| Crystal | Space group | Case | Theory | Remark | Result |
|---|---|---|---|---|---|
| SrMg$_{2}$Ag$_{4}$(100) surface | I4/mmm, no. 139 | film thickness 7.2 Å | r2SCAN+SOC | doubtful: it includes the strain energy of another functional's geometry | surface energy γ 1.0 J m-2 |
| NbIrCuAl | F$\bar{4}$3m, no. 216 | $\mathrm{Ge_{Al}}$, site fraction 1/8 | hybrid DFT (HSE06) | doubtful: it includes the strain energy of another functional's geometry | substitution energy E$_{sub}$ 1.7 eV |